Computed values

PBEsol run on (101) surface of α-cristobalite SiO2 with 4.9 Q³ silanols/nm², band of the O-H stretch of OH bonded to Hf (the highest in wavenumber of 3 such; one mode per cell) at the reacting site before the step Hf-O-H* + HfCl4 → Hf-O-HfCl3* + HCl (earlier: HfCl4 binds at O-H and loses Cl as HCl, then H2O replaces the grafted group's Cl with OH, releasing HCl (three times)), simulation cell of 1.6 nm² finished: mean length of the stretching bonds = 0.964 Å
HSE06 run on zinc-blende SiGe [F-43m, No. 216], native Ge interstitial, atomically ordered alloy, global-minimum geometry for each charge state q (remark: not checked against measurements) finished: isotropic principal value of the elastic dipole (positive if it expands the crystal) (charge +2, Fermi level at the valence band top) = 10.7 eV
LAK on r²SCAN geometries run on amorphous In-Zn-O with In:Zn = 2:1, O atom (bonded to 4 In and 1 Zn at 2.09 to 2.51 Å), defect-free, melt-quenched sample 1 (remark: such values missed their lab check; a learned potential made the glass) finished: quadrupole coupling C_Q of ¹⁷O = 1.50 MHz
r2SCAN run on wurtzite GaN [P63mc], Al on Ga's site next to interstitial N, charge -1, C1 symmetry, local vibrational mode: the 5th highest of 8, in a phonon gap (remark: its lab check passed, but had no case like this) finished: harmonic wavenumber = 429 cm-1, harmonic wavenumber (¹⁵N in place of ¹⁴N at the defect's N) = 427 cm-1, harmonic wavenumber (¹⁵N in place of ¹⁴N at an N 1.49 Å from the defect's N) = 425 cm-1
optB88-vdW//rev-vdW-DF2 run on CO2 on the (0001) surface of ruthenium precovered with 11.8 oxygen atoms per nm², A = 1.02 nm² (remark: the same calculation in rev-vdW-DF2 missed its lab check on clean surfaces; it binds differently on the clean surface) finished: change in adsorption energy from the clean surface (positive if weaker) = 0.16 eV
rev-vdW-DF2 run on CH2CH(a) → CH2C(a) + H(a) on the Mo(110) facet (remark: this method missed its lab check) finished: activation barrier from the adsorbed reactant = 0.69 eV
r²SCAN+rVV10 run on polar o-phase of Hf0.5Zr0.5O2 (Pca2_1) with Sn substituting 6.25% of the cations and 1.56% of the O sites left vacant without charge compensation, fully relaxed, one Hf15Zr15Sn2O63 special quasirandom structure (SQS), single-domain, x_1 along the long axis and x_3 along P, with P referenced to fluorite finished: clamped-ion piezoelectric constant e33 = 0.64 C/m², internal-strain part of the piezoelectric constant e33 = -2.15 C/m², clamped-ion elastic constant C33 = 428 GPa
LAK on r²SCAN geometries run on a-InGaZnO4 at a low density of 4.75 g/cm³, Zn atom (bonded to 4 O; 3.61 Å from the defect) at an O vacancy (charge +2; the missing O was bonded to 3 In and 1 Ga; nearest metals In at 2.4 Å, In at 2.6 Å, Ga at 2.7 Å, In at 3.0 Å and Zn at 3.6 Å) (remark: such values missed their lab check; a learned potential made the glass; the structure isn't a minimum in HSE06; includes a lasting rearrangement of the glass; the sign means little, as η is near 1) finished: quadrupole coupling C_Q of ⁶⁷Zn = 34.4 MHz
rev-vdW-DF2 run on 2-atom Mo cluster on CH3-terminated Si(111), with one CH3 per top-layer Si atom, adsorbed without reacting with the surface (remark: the same calculation in r2SCAN+rVV10 missed its lab check; rests on an intact structure that is metastable against reacting with the surface) finished: energy of the heaped or upright form less the flat-lying form = 0.08 eV
LDA run on polar Pca2₁ phase of ZrO2 with 6.25 cat.% Be and compensating vacancies on 3.12% of O sites, fully relaxed Zr30Be2O62 supercell, one special quasi-random structure (remark: not checked against measurements) finished: lattice constant a = 5.207 Å, lattice constant b = 5.012 Å, lattice constant c = 5.045 Å
r²SCAN+rVV10 run on freestanding (010)-oriented ZrO2 thin film 6 cation layers thick, cut from the ferroelectric orthorhombic Pca2_1 phase, c as the polar axis, 2 O removed from each side per 27 Å² cell, 2 F added for every O removed (remark: the same calculation in HSE06 missed its lab check; it may have no barrier to the lower form; only metastable; the k-mesh can miss a band edge) finished: ionisation energy (from the bulk band edge, face with the higher vacuum level) = 9.74 eV, ionisation energy (from the bulk band edge, face with the lower vacuum level) = 7.93 eV
PBEsol run on ferroelectric orthorhombic hafnium(IV) oxide, interstitial Ni (Ni_i) diffusion, path: the lowest for long-range travel along one line, charge +2 (remark: the supercell may bias an open shell's anisotropy; not checked against measurements) finished: slope of the migration barrier with tensile biaxial strain in the (001) plane = -63 meV/%, slope of the migration barrier with tensile strain under uniaxial stress along [100] = -54 meV/%
r²SCAN+rVV10 run on amorphous Al2O3 with 7.2 OH per nm², reaction C11H19O2* + H* → Hthd at a full inhibitor layer of 2,2,6,6-tetramethyl-3,5-heptanedione (enol) (bound by Hthd + OH* → C11H19O2* + H2O; 1.8 per nm²), 1.11 nm² cell (remark: crowded by its periodic images; one patch of a glass that a learned potential made; the slab has a lower form) finished: Bader charge of the reacting Al atom at the transition state = 2.58 e, Bader charge of the reacting H atom at the transition state = 0.63 e
RPBE + dilute-defect thermodynamics run on Al3Y [P63/mmc], interstitial Y, Y-Al dumbbell on Al's site, oriented about ⟨1-10⟩ (remark: not checked against measurements) finished: effective (Arrhenius) formation energy at 300 °C (stoichiometric crystal) = 4.66 eV, effective (Arrhenius) formation energy at 300 °C (0.2 at.% excess Al) = 5.74 eV, effective (Arrhenius) formation energy at 300 °C (0.2 at.% excess Y) = 2.71 eV
scalar-relativistic r²SCAN run on isolated Zr⁰–Re⁰ atom pair, vs. E_cm, classical scattering on the repulsive part of V(r), lowest state found (remark: not checked against measurements) finished: momentum-transfer cross section (at 100 eV) = 4.70 Å², momentum-transfer cross section (at 300 eV) = 3.21 Å², momentum-transfer cross section (at 1000 eV) = 1.90 Å², momentum-transfer cross section (at 3000 eV) = 1.06 Å²
HSE06 on r²SCAN geometries run on amorphous In-Ga oxide (In:Ga = 3:1), In atom (bonded to 6 O; 3.14 Å from the defect) at interstitial H (charge +1; as a hydroxyl; nearest metals Ga at 2.3 Å, In at 2.6 Å, In at 2.8 Å, In at 3.0 Å and In at 3.0 Å) (remark: such values missed their lab check, which had only other elements; a learned potential made the glass) finished: quadrupole coupling C_Q of ¹¹⁵In = 270 MHz
r²SCAN-D4//ωB97X-D3(BJ) run on the reactant complex of the gas-phase ligand exchange MoOF4 + Al(CH3)3 → MoO(CH3)F3 + Al(CH3)2F, singlet (remark: not checked against measurements) finished: enthalpy at 298 K relative to the separated reactants = -26.2 kJ/mol
vdW-DF2 run on H adatom on clean Cu(110), 0.93 adsorbates per nm² (remark: the same calculation in r2SCAN+rVV10 missed its lab check) finished: adsorption energy (negative if bound) = -2.41 eV, adsorption energy (against half a free H2 molecule) = 0.03 eV
scalar-relativistic LDA run on isolated V⁰–Se⁰ atom pair, most stable electronic state found within the spin-unrestricted approach (remark: unlike r2SCAN's) finished: net number of unpaired spins (1 Å apart) = 1, net number of unpaired spins (1.1 Å apart) = 1, net number of unpaired spins (1.2 Å apart) = 3
PBE0-D3(BJ)//ωB97X-D3(BJ) run on gas-phase silylation Ru(CH3)Cp(CO)2 + SiH4 → Ru(SiH3)Cp(CO)2 + CH4 (remark: not checked against measurements) finished: reaction enthalpy at 298 K = -135.3 kJ/mol
HSE06 run on HfZrO4 [P-1], Gd on Hf's site, an ordered alloy, with the pure elements as reservoirs (remark: a hybrid suits this metal reservoir poorly; the guest's 4f shell is frozen; not checked against measurements) finished: formation energy with Fermi level in mid gap = 1.45 eV, most stable charge with Fermi level in mid gap = -1 e, formation energy with Fermi level at valence band top (charge -1) = 4.17 eV
DD-r²SCAN run on w-aluminium nitride, Al-site Ag, ground-state configuration in each charge state (remark: not checked against measurements) finished: transition level above valence band (0/-1) = 2.22 eV, pressure coefficient of the transition level's height above the valence band (0/-1) = 6 meV/GPa, pressure coefficient of the transition level's depth below the conduction band (0/-1) = 38 meV/GPa
PBE0-D3(BJ)//ωB97X-D3(BJ) run on gas-phase dissociative ionization e⁻ + Mg(SMe)2 → Mg(SMe)⁺ + SMe + 2 e⁻ (remark: not checked against measurements) finished: thermochemical threshold energy at 0 K = 10.16 eV
PBE0-D3(BJ)//ωB97X-D3(BJ) run on dissociative electron capture by gaseous Si(SiCl3)Cl to form the SiCl⁻ anion and neutral SiCl3 (remark: not checked against measurements) finished: thermochemical threshold energy at 0 K = 1.18 eV
ωB97M-V//ωB97X-D3(BJ) run on gas-phase dissociation GaMe3(C2H4)⁺ → GaMe3 + C2H4⁺ (remark: not checked against measurements) finished: dissociation energy at 0 K = 2.29 eV
rev-vdW-DF2 run on dissociation of adsorbed Ti(NH)F3 into adsorbed TiNF3 and H on the N/Ti-terminated TiN(100) surface (remark: this method puts whole depositions too far uphill) finished: reaction energy (each species adsorbed separately) = 0.94 eV
rev-vdW-DF2 run on elementary step AlBrI3* + * → AlI3* + Br* on Al3Ta(110) with Al termination finished: Al-Br distance in the transition state (breaking bond) = 3.52 Å, magnitude of the transition state's imaginary frequency (rigid slab) = 13 cm-1, net Bader charge on the adsorbate in the transition state = -1.62 e, zero-point correction to the forward barrier = 0.00 eV
PBE0-D3(BJ) run on gaseous Se(NMe2)2 finished: Se-N distance (centre to ligand) = 1.828 Å, intrinsic atomic orbital charge on the central Se = 0.43 e, Bader charge on the central Se = 0.74 e
RPBE run on orthorhombic zirconium disilicide [Cmcm, No. 63], substitutional O (O_Si) in the off-centre configuration, Si (4c), 1NN: Si, 2.60 Å (remark: not checked against measurements) finished: formation energy relative to that of O's most stable site (extreme Zr-rich limit, where a native defect costs no energy) = 0.76 eV, formation energy relative to that of O's most stable site (extreme Si-rich limit, where a native defect costs no energy) = 1.71 eV, formation energy relative to that of O's most stable site (chemical potentials midway between their two extremes) = 0.76 eV
B2GP-PLYP-D3(BJ)//ωB97X-D3(BJ) run on gaseous [CuH]2, name: copper monohydride dimer (remark: not checked against measurements) finished: adiabatic ionization energy (the cation is rearranged) = 7.84 eV, vertical electron affinity = 1.32 eV, adiabatic electron affinity = 1.37 eV, anion vertical detachment energy = 1.47 eV
LAK on r²SCAN geometries run on amorphous In-Zn-O with In:Zn = 1:3, O atom (bonded to 4 Zn; 3.00 Å from the defect) at interstitial H (charge -1; as H on metal; nearest metals Zn at 1.7 Å, Zn at 1.7 Å, Zn at 2.6 Å, In at 3.0 Å and Zn at 3.1 Å) (remark: such values missed their lab check; a learned potential made the glass; usually not the lowest form at this charge; includes a lasting rearrangement of the glass) finished: quadrupole coupling C_Q of ¹⁷O = 2.16 MHz
r2SCAN run on orthorhombic palladium monosilicide [Pnma, No. 62], substitutional Si on the Pd sublattice paired with a single Pd vacancy (remark: not checked against measurements; a lower path may exist) finished: migration volume (along a) = 5.4 Å³, Vineyard attempt frequency (along a) = 42 THz, magnitude of the saddle's imaginary frequency (along a) = 2.9 THz